Computed values

NbV4Ni4P4 [I4/m]; r²SCAN; field gradient Vzz (P): 1.39 ×10²¹ V/m²; field gradient's asymmetry (P): 0.19
Rb2CdSnBr6 [R-3]; r2SCAN+rVV10; field gradient Vzz (Sn): 1.44 ×10²¹ V/m²; field gradient's asymmetry (Sn): 0.00; field gradient Vzz (Br): 23.1 ×10²¹ V/m²; field gradient's asymmetry (Br): 0.02; quadrupole coupling size (Br): 172 MHz; highest NQR line (Br): 86.2 MHz
ordered Ag2Te0.5S0.5 [C2/c]; r²SCAN; field gradient Vzz (Te): 15.6 ×10²¹ V/m²; field gradient's asymmetry (Te): 0.65; field gradient Vzz (S): -6.84 ×10²¹ V/m²; field gradient's asymmetry (S): 0.42; quadrupole coupling size (S): 11.5 MHz; highest NQR line (S): 5.90 MHz
La2Sc2As2O [I4/mmm]; r²SCAN; field gradient Vzz (La): 4.51 ×10²¹ V/m²; field gradient's asymmetry (La): 0.00; quadrupole coupling size (La): 22.5 MHz; highest NQR line (La): 4.81 MHz; field gradient Vzz (Sc): -4.11 ×10²¹ V/m²; field gradient's asymmetry (Sc): 0.20